| compound | system | functional | remark | ¹⁷O quadrupolar coupling constant C_Q [MHz] |
|---|---|---|---|---|
| low-density non-crystalline InGaZnO4 (mass density 5.53 g/cm³) | O atom (bonded to 2 In, 1 Ga and 1 Zn; 3.73 Å from the defect) (the lower in coupling of 2 such) at interstitial H (charge +1; as a hydroxyl; nearest metals Zn at 2.3 Å, Zn at 2.4 Å, In at 2.5 Å, Ga at 2.7 Å and Ga at 3.4 Å) | HSE06 on r2SCAN geometries | such values missed their lab check; a learned potential made the glass | 2.90 |